{"compound": "aqueous Si(OH)F2-OSiH3 + H3PO4 + H3O⁺ reaction (Si–O cleavage, SiO2 cluster model)", "system": "3 further explicit waters, etchant at 1 mol/L, its parts already together, associative path", "method": "ωB97M-V/SMD//B3LYP-D4", "remark": "this method missed its lab check", "ΔE‡_elec(gas) contribution to ΔG‡ (25 °C) [kJ mol⁻¹]": 6.2, "continuum solvation contribution to the Gibbs energy of activation at 25 °C [kJ mol⁻¹]": -19.6, "zero-point vibrational energy (ZPVE) contribution to the Gibbs energy of activation at 25 °C [kJ mol⁻¹]": 17.6, "thermal enthalpy term ΔH‡_therm of the Gibbs energy of activation at 25 °C [kJ mol⁻¹]": -3.0}
{"compound": "bare (110)-oriented rutile GeO2 surface", "system": "etch step *Ge + *OH + HCl(g) → *Ge-Cl + H2O(g) (HCl turning OH into H2O; once the site has reacted with 1 HCl), 1.07 nm² cell", "method": "r2SCAN+rVV10", "remark": "not checked against measurements; a better way to the gas may need less; sensitive to the slab's thickness", "energy required to desorb the volatile reaction product [eV]": 2.28}
{"compound": "Ru(PF3)5 on Ru(0001) with 5.7 preadsorbed CO per nm²", "system": "1.59 nm² cell", "method": "r2SCAN+rVV10//rev-vdW-DF2", "remark": "the same calculation in rev-vdW-DF2 missed its lab check on clean surfaces", "adsorption energy (negative values indicate binding) [eV]": -0.91, "change in adsorption energy relative to the clean surface (positive = weaker binding) [eV]": -0.12}
{"compound": "a-InGaZnO4 cooled at a rate of 270 × 10¹² K/s", "system": "O atom (neighbours Ga at 1.81 Å (which has 4 O), In at 2.07 Å (5 O), In at 2.14 Å (4 O); 4.47 Å from the defect) at an O vacancy holding one H (charge 0; as H on metal; the missing O was bonded to 2 In and 1 Zn; nearest metals In at 2.0 Å, Zn at 2.1 Å, In at 2.6 Å, Ga at 3.2 Å and Ga at 3.3 Å)", "method": "HSE06 on r2SCAN geometries", "remark": "not checked against measurements; a learned potential made the glass; it may ionize in a larger cell; this form is never the stable one in HSE06", "¹⁷O Fermi contact term [MHz]": -71.5, "smallest-magnitude ¹⁷O A-tensor principal component [MHz]": -64.1, "oxygen-17 principal hyperfine parameter A of intermediate magnitude [MHz]": -64.4, "principal value of A(¹⁷O) with the largest magnitude [MHz]": -86.0}
{"compound": "amorphous indium-gallium oxide (1:5 In:Ga)", "system": "Ga atom (neighbours O at 1.81, 1.88 and 2.00 Å; nearest metal Ga at 2.81 Å; 3.19 Å from the defect) with the most spin in its sphere at an O vacancy holding one H (charge 0; as H on metal; the missing O was bonded to 3 Ga; nearest metals Ga at 2.1 Å, Ga at 2.3 Å, Ga at 2.5 Å, Ga at 3.2 Å and In at 3.4 Å)", "method": "HSE06 on r2SCAN geometries", "remark": "a learned potential made the glass; this form is never the stable one in HSE06", "s-orbital spin population in the atom's PAW sphere [electrons]": 0.142, "p-projected spin density integrated over the atomic PAW sphere [electrons]": 0.115, "d-projected spin population within the atomic PAW sphere [electrons]": 0.007}
{"compound": "free-standing rock-salt (Fm-3m) MgO(100) slab with 7 cation layers", "system": "3×3 cell, bare, doped with 1 Zn for Mg per 79 Å² cell, dopants in the second cation layer", "method": "one-shot HSE06 on r2SCAN+rVV10 orbitals and geometries", "remark": "not checked against measurements; the k-mesh can miss a band edge", "ionisation energy at the face closer to the dopants [eV]": 6.27, "ionization energy at the surface far from the dopants [eV]": 6.26, "electron affinity (EA) at the face closest to the dopants [eV]": 1.18, "electron affinity Eea of the film face away from the dopants [eV]": 1.17, "theoretical bandgap energy (counting any surface states) [eV]": 5.09}
{"compound": "α-cristobalite SiO2 (101) with silanol number αOH = 4.9 nm⁻² (single silanols)", "system": "C atom (in a molecule with no bond to the surface; bonded to 3 H and N; one of 3 alike) of intact adsorbed AlH3(NMe3), coverage 0.61 per nm²", "method": "HSE06 ΔSCF on r2SCAN+rVV10 geometries", "remark": "not checked against measurements", "core-level C 1s binding-energy shift (relative to C bonded to 3 H and N in gaseous AlH3(NMe3)) [eV]": -0.02}
{"compound": "Ni3Si", "space_group": "No. 221", "system": "Re in solid solution, rich limits set by the pure elements or spontaneous vacancies, ignoring other compounds", "method": "PBEsol on r2SCAN geometries", "remark": "the same calculation in r2SCAN missed its lab check", "activation energy for Ni-vacancy-mediated diffusion at equilibrium under Ni-rich conditions, referenced to the most stable site [eV]": 4.06, "Si-rich equilibrium activation enthalpy of diffusion via V_Ni, with its most stable site as the zero of energy [eV]": 1.98}
{"compound": "c-BAs", "system": "vanadium-for-B substitution, in its lowest form at each charge", "method": "r2SCAN meta-GGA", "remark": "not checked against measurements", "lowest principal value of the defect elastic dipole, q = -1, Fermi energy at the valence-band maximum (expansion positive) [eV]": 9.8, "elastic dipole tensor, middle principal component, q = -1, EF at VBM, positive if the defect expands the lattice [eV]": 9.8, "most positive principal value of the elastic dipole tensor for charge state -1, Fermi level pinned at the VBM (positive for an expansive defect) [eV]": 11.3}
{"compound": "GaP", "space_group": "No. 216", "system": "zinc interstitial at the P-core 30-degree Shockley partial, Burgers vector 1/6⟨112⟩, line along ⟨110⟩, glide plane (111), core structure: glide set, with its core atoms paired along the line, one defect per 15.4 Å of line", "method": "r2SCAN meta-GGA", "shortest bond length of Zn at the dislocation core in the 0 charge state [Å]": 2.22, "Loewdin partial charge of the zinc atom at the dislocation core, for overall defect charge 0 [e]": 1.25, "lowest-energy site to core center distance (q = 0) [Å]": 0.8, "percentage excess in Voronoi volume, in the pristine core, at its preferred site in charge state 0 [%]": 2.0}
{"compound": "bixbyite In2O3", "space_group": "No. 206", "system": "Ag-for-In substitution, charge -1, spin 1/2, on the In site with 6 O at a mean 2.19 Å, about C2 symmetry, nucleus: In with 6 O at 2.14 to 2.24 Å, 3.77 Å from the atom with the most spin, mean of 2 alike", "method": "HSE06 hybrid DFT", "integrated spin magnetization in the atom's Voronoi volume [electrons]": 0.000, "s-orbital spin population in the atom's PAW sphere [electrons]": -0.001, "d-orbital spin population in the atom's PAW sphere [electrons]": 0.001}
{"compound": "the aqueous cleavage of the Ge-O bond of Ge(OH)3-OSiH3 (a cluster model of SiGe's oxide) by F⁻", "system": "1 further explicit water, etchant at 1 mol/L, associative path", "method": "ωB97M-V/SMD//B3LYP-D4", "remark": "this method missed its lab check; with so few waters the separated reactants lie too high, so the etchant seems too reactive", "ΔEel(separated reactants → reactant complex) [kJ mol⁻¹]": -64.1, "ΔE‡_el (separated reactants → TS1, Ge-F bond formation) [kJ mol⁻¹]": -63.8, "electronic energy change on forming the intermediate adduct from the isolated reactants [kJ mol⁻¹]": -93.7, "second-step (Ge–O bond scission) transition-state electronic energy relative to the reactants at infinite separation [kJ mol⁻¹]": -33.5, "ΔE_elec of the product complex vs. separated reactants [kJ mol⁻¹]": -81.1}
{"compound": "Si(111) covered by 1 ML Cl (one per top Si atom)", "system": "etch step (*Si)3SiCl + Br2(g) → (*Si)2SiBrCl + *SiBr (Br2 breaking the Si-Si back bond), 1.15 nm² cell", "method": "r2SCAN+rVV10", "remark": "not checked against measurements", "ΔE_ads before reaction (negative if bound) [eV]": -0.20}
{"compound": "a 4-layer stack of GaSe in AbbA BccB CaaC AccA stacking", "system": "sites lettered from the bottom, anions in capitals", "method": "rev-vdW-DF2 with spin-orbit coupling", "remark": "not checked against measurements", "⟨φ⟩_2 − ⟨φ⟩_1 (layer averages of the electrostatic potential at the atoms, numbered from the lowest layer) [mV]": -12.0, "⟨φ⟩_3 − ⟨φ⟩_2 (layer averages of the electrostatic potential at the atoms, numbered from the lowest layer) [mV]": -24.6, "⟨φ⟩_4 − ⟨φ⟩_3 (layer averages of the electrostatic potential at the atoms, numbered from the lowest layer) [mV]": -11.2}
{"compound": "otherwise bare InAs(110)", "system": "reaction PH2* → PH* + H* (decomposition of an adsorbed fragment; the group's H moves to a surface As atom that is three or more bonds from its site) at two bonded surface atoms (In-PH2 and As-H), 1.57 nm² cell", "method": "r2SCAN+rVV10", "remark": "the surface rearranged as it relaxed", "d_H-As (new bond, final state) [Å]": 1.51}
{"compound": "4H-SiC", "system": "Ti–O complex (Ti(Si)–O(C)), 4H polytype, charge -1, spin 1/2, on the hexagonal site of C and the quasi-cubic site of Si, about Cs symmetry, nucleus: Si with 4 C at 1.84 to 1.91 Å, 3.34 Å from the atom with the most spin, mean of 2 alike", "method": "PBEsol on HSE06 geometries", "integrated spin magnetization in the atom's Voronoi volume [electrons]": 0.008}
{"compound": "single manganese adatom on a bare TiC(100) surface", "method": "rev-vdW-DF2", "remark": "the same calculation in r2SCAN+rVV10 missed its lab check on barriers; functionals disagree on its spin", "activation energy for adatom hopping along the easiest direction [eV]": 0.194}
{"compound": "GaN", "system": "N–Mn complex (N(i)–Mn(Ga)), charge +1, spin 2, about Cs symmetry, nucleus: Ga with 4 N at 1.94 to 1.97 Å, 3.16 Å from the atom with the most spin, mean of 2 alike", "method": "HSE06 hybrid DFT", "remark": "a state with opposed spins is lower; not HSE06's ground state; the isotropic part lacks core polarization", "smallest-magnitude principal value of the ⁶⁹Ga hyperfine tensor [MHz]": 11.3, "gallium-69 hyperfine parameter along the principal axis of second-strongest coupling [MHz]": 11.7, "largest-magnitude principal value of the ⁶⁹Ga hyperfine tensor [MHz]": 13.5}
{"compound": "Mo(110) (clean surface)", "system": "surface Mo atom (bonded to 10 Mo, and to S of the adsorbate; level with the adsorbate-free surface's top heavy atom) beside intact adsorbed COS, coverage 0.89 per nm²", "method": "RPBE ΔSCF on r2SCAN+rVV10 geometries", "remark": "its lab check passed, but had no case like this; partly dissociated, with a bond stretched by over 18%; at best metastable, as a reacted form is lower", "BE(Mo 3d5/2) relative to the Fermi edge with single-line experimental calibration [eV]": 227.63, "ΔEB(Mo 3d5/2) relative to the substrate line [eV]": -0.27}
{"compound": "amorphous In-Ga-Zn oxide (In:Ga:Zn = 2:3:1)", "system": "O atom (bonded to 1 In, 1 Ga and 1 Zn; 3.60 Å from the defect) at an O vacancy (charge 0; the missing O was bonded to 1 In and 2 Ga; nearest metals Ga at 1.7 Å, Ga at 1.8 Å, In at 2.6 Å, In at 3.2 Å and Zn at 3.5 Å)", "method": "r2SCAN meta-GGA", "remark": "not checked against measurements; a learned potential made the glass; with the core hole its sign may differ", "initial-state chemical shift of the O 1s binding energy from its mean in the defect-free film [eV]": -0.77, "O 1s binding energy shift without final-state effects, relative to the same atom in the absence of the defect [eV]": 0.02}
{"compound": "zinc-blende InP", "space_group": "F-43m", "system": "Au on In's site, charge +1, spin 3/2, about Td symmetry, nucleus: In with 4 P at 2.56 Å, 7.22 Å from the atom with the most spin, mean of 12 alike", "method": "DD-PBE0 on HSE06 geometries", "remark": "the ground state is unsure; the isotropic part lacks core polarization", "A_iso(¹¹⁵In) [MHz]": -5.38, "axial hyperfine parameter b for indium-115 (with A∥ = a + 2b) [MHz]": -0.12}
{"compound": "bare α-Al2O3(0001)", "system": "reaction SiH4 → SiH3* + H* (dissociative adsorption), 1.37 nm² cell", "method": "r2SCAN+rVV10", "remark": "not checked against measurements", "ΔE_ads of the pre-reaction complex (negative when bound) [eV]": -0.56, "ΔE_rxn relative to the separated reactants, best site found [eV]": -1.11}
{"compound": "the reaction Al(C2H5)2(CH3O)* → Al(C2H5)(CH3O)* + C2H5* on Al-terminated D023-ZrAl3(110)", "method": "optB88-vdW//rev-vdW-DF2", "remark": "the same calculation in rev-vdW-DF2 missed its lab check", "forward activation barrier from the adsorbed reactant [eV]": 0.07, "transition-state energy relative to the gas-phase reactant [eV]": -2.02}
{"compound": "Ga-doped m-Hf0.25Zr0.75O2 (P21/c), 6.25 cat% Ga, with 1.56% compensating O vacancies", "system": "stress-free, one quasi-random Zr23Hf7Ga2O63 cell", "method": "DFT (PBEsol)", "remark": "not checked against measurements", "pseudocubic lattice parameter, shortest axis [Å]": 5.122, "pseudocubic lattice parameter bpc, with apc ≤ bpc ≤ cpc [Å]": 5.169, "longest cell edge in the pseudocubic setting [Å]": 5.300}